DFT results

crystal, functional, remark, result
reaction Mo((CH3)3CN)2(N(CH3)2)2* → Mo((CH3)3CN)2(N(CH3)2)* + N(CH3)2* on Si-terminated Mo3Si(110), rev-vdW-DF2, "this method missed its lab check; the barrier may be far too high, as the path may not begin at the reactant's lowest pose", activation barrier from the adsorbed reactant 0.73 eV; energy of the transition state relative to the gas-phase reactant -2.37 eV
gas-phase reaction RuCpEt(CO)2 + NH3 → RuEt(NH2)(CO)2 + CpH, transition-state theory on CCSD(T)//ωB97M-V, not checked against measurements; the saddle lies below the separated products; the barrier from the reactants' complex may be much higher, log10 of the rate per molecule in s⁻¹ under 100 Pa of the co-reactant (200 °C) -16.9; log10 of the rate per molecule in s⁻¹ under 100 Pa of the co-reactant (300 °C) -13.5; log10 of the rate per molecule in s⁻¹ under 100 Pa of the co-reactant (400 °C) -11.2